DFT results

We ran RPBE//rev-vdW-DF2 on the reaction SiO* → O* + Si* on Si-terminated hexagonal MoSi2(10-11) and found that its activation energy (E_a) relative to the adsorbed reactant state is 0.42 eV and its apparent activation barrier, referenced to the gas-phase reactant is -1.58 eV.

We ran r2SCAN+rVV10//rev-vdW-DF2 on the reaction MoH2(Cp)* → MoH2* + (Cp)* on Mo(111) (remark: the same calculation in rev-vdW-DF2 missed its lab check) and found that its activation energy (E_a) relative to the adsorbed reactant state is 0.89 eV.

We ran optB88-vdW//rev-vdW-DF2 on scission of a ring bond in cyclo[CCHCH(O)CHCHCH]*, yielding CHCHCHCCHCHO*, on Ir(111) (remark: the same calculation in rev-vdW-DF2 missed its lab check) and found that its activation energy (E_a) relative to the adsorbed reactant state is 0.99 eV.

We ran optB88-vdW//rev-vdW-DF2 on cyclo[CH(SiH3)CHCHCHCH]* to cyclo[CH(SiH2)CHCHCHCH]* + H* over Ni-terminated δ-Ni2Si(100) (axes b < a < c) (remark: the same calculation in rev-vdW-DF2 missed its lab check; it probably has a faster way to split) and found that its activation energy (E_a) relative to the adsorbed reactant state is 0.03 eV and its apparent activation barrier, referenced to the gas-phase reactant is -2.83 eV.

When I transfer from adsorbed cyclo[CH(SiI3)CHCHCHCH] to the Si-terminated PtSi(011) surface (indexed with b < a < c) to form adsorbed cyclo[CH(SiI2)CHCHCHCH] is calculated with r2SCAN+rVV10//rev-vdW-DF2 (remark: the same calculation in rev-vdW-DF2 missed its lab check), the activation energy (E_a) relative to the adsorbed reactant state is 0.67 eV and the apparent activation barrier, referenced to the gas-phase reactant is -2.06 eV.

We ran optB88-vdW//rev-vdW-DF2 on the splitting of adsorbed TaBr3 into adsorbed TaBr2 and one bromine adatom on the nitrogen-terminated (10-11) plane of epsilon-phase TaN (remark: the same calculation in rev-vdW-DF2 missed its lab check) and found that its activation energy (E_a) relative to the adsorbed reactant state is 0.17 eV.

When the reaction cyclo[CH2CH2CHCHCH]* → CpH* + H* on Si/Ti-terminated C54-TiSi2(131) (axes a < b < c) is calculated with r2SCAN+rVV10//rev-vdW-DF2 (remark: the same calculation in rev-vdW-DF2 missed its lab check), the activation energy (E_a) relative to the adsorbed reactant state is 0.50 eV.

We ran r2SCAN+rVV10//rev-vdW-DF2 on the elementary step CH2C(O)CHC(O)O* + * → CH2C(O)CHCO* + O* on Cu(111) (remark: the same calculation in rev-vdW-DF2 missed its lab check) and found that its activation energy (E_a) relative to the adsorbed reactant state is 1.31 eV.

When the reaction SiIOC(CH3)(CHC(CH3)(O))* → acac* + SiI* on Si-terminated CoSi2(111) (acac: acetylacetonate) is calculated with rev-vdW-DF2 (remark: this method missed its lab check), the activation energy (E_a) relative to the adsorbed reactant state is 1.35 eV.

When the reaction CH3C(CH)C(CH2)CH3* → CH3C(C)C(CH2)CH3* + H* on Ru(0001) is calculated with optB88-vdW//rev-vdW-DF2 (remark: the same calculation in rev-vdW-DF2 missed its lab check), the activation energy (E_a) relative to the adsorbed reactant state is 0.27 eV.

We ran r2SCAN+rVV10//rev-vdW-DF2 on scission of surface-bound CH3C(CH2)(CH3)N into surface-bound CH3C(CH3)N and CH2 on W(110) (remark: the same calculation in rev-vdW-DF2 missed its lab check) and found that its activation energy (E_a) relative to the adsorbed reactant state is 0.53 eV.

We ran rev-vdW-DF2 on the bond scission step CF3C(O)CHC(CF3)O* → CF3C(O)CC(CF3)O* + H* on Rh(111) (hfac: hexafluoroacetylacetonate) (remark: this method missed its lab check) and found that its activation energy (E_a) relative to the adsorbed reactant state is 0.84 eV.

We ran RPBE//rev-vdW-DF2 on CH3C(CH)NCCHN* → CH3C(CH)NC* + HCN* on Co/Si-terminated CoSi(100) and found that its activation energy (E_a) relative to the adsorbed reactant state is 1.08 eV.

We ran rev-vdW-DF2 on *CH3CHCH → *CH3CCH + *H on the N/Ti-terminated TiN(100) facet (remark: this method missed its lab check) and found that its activation energy (E_a) relative to the adsorbed reactant state is 1.62 eV.

We ran optB88-vdW//rev-vdW-DF2 on the reaction AlH2F* → AlH2* + F* on Al/Co-terminated CoAl(110) (remark: the same calculation in rev-vdW-DF2 missed its lab check) and found that its activation energy (E_a) relative to the adsorbed reactant state is 1.27 eV and its apparent activation barrier, referenced to the gas-phase reactant is -1.98 eV.

We ran optB88-vdW//rev-vdW-DF2 on *CH2N → *CH2 + *N on the Al/Ni-terminated NiAl(110) facet (remark: the same calculation in rev-vdW-DF2 missed its lab check) and found that its activation energy (E_a) relative to the adsorbed reactant state is 1.84 eV.

When the reaction Al(C2H5)2(Cp)* → Al(C2H5)(Cp)* + C2H5* on Al/Rh-terminated RhAl(110) is calculated with rev-vdW-DF2 (remark: this method missed its lab check), the activation energy (E_a) relative to the adsorbed reactant state is 0.24 eV and the apparent activation barrier, referenced to the gas-phase reactant is -2.35 eV.

When the dissociation of adsorbed Mo(OH) into adsorbed Mo and adsorbed OH on the Si-terminated Mo5Si3(110) surface is calculated with RPBE//rev-vdW-DF2 (remark: an earlier saddle may be higher), the activation energy (E_a) relative to the adsorbed reactant state is 1.19 eV.

When *Al(C2H5)3Cl → *Al(C2H5)3 + *Cl on the Al/Ir-terminated IrAl(110) facet is calculated with r2SCAN+rVV10//rev-vdW-DF2 (remark: the same calculation in rev-vdW-DF2 missed its lab check; a bond is so stretched that an adsorbate may be little more than its pieces), the activation energy (E_a) relative to the adsorbed reactant state is 0.20 eV.

We ran RPBE//rev-vdW-DF2 on the reaction cyclo[C(CH2)CCCHCH]* → CH2C(C)CHCHC* on Sc/Si-terminated ScSi(010) (axes c < a < b) and found that its activation energy (E_a) relative to the adsorbed reactant state is 1.07 eV.

When surface decomposition of CH3C(C)CH2* to CH3C(C)CH* + H* on the Al termination of Al3Ti(110) is calculated with RPBE//rev-vdW-DF2, the activation energy (E_a) relative to the adsorbed reactant state is 1.33 eV.

We ran r2SCAN+rVV10//rev-vdW-DF2 on the reaction SiH3OC(CH3)(CHC(CH3)(O))* → acac* + SiH3* on Ru/Si-terminated CsCl-type RuSi(110) (acac: acetylacetonate) (remark: the same calculation in rev-vdW-DF2 missed its lab check; a lower, chelated state may have been missed; it probably has a faster way to split) and found that its activation energy (E_a) relative to the adsorbed reactant state is 0.89 eV.

We ran r2SCAN+rVV10//rev-vdW-DF2 on the elementary step Al(C2H5)3* → Al(C2H5)2* + C2H5* on the Al/Sc termination of Al3Sc(111) in the presence of 10.3 preadsorbed Sc atoms/nm² (1.16 nm² surface supercell) (remark: the same calculation in rev-vdW-DF2 missed its lab check on clean surfaces' barriers; the surface itself rearranges; the saddle has no imaginary mode on a rigid slab; the program warned about an electronic state) and found that its activation energy (E_a) relative to the adsorbed reactant state is 0.69 eV.

We ran r2SCAN+rVV10//rev-vdW-DF2 on the reaction NiCp2* → Ni(Cp)* + (Cp)* on Ni/Si-terminated NiSi(111) (remark: the same calculation in rev-vdW-DF2 missed its lab check; the saddle has no imaginary mode on a rigid slab; the saddle is mainly another motion than the bond's breaking) and found that its activation energy (E_a) relative to the adsorbed reactant state is 1.48 eV and its apparent activation barrier, referenced to the gas-phase reactant is -0.29 eV.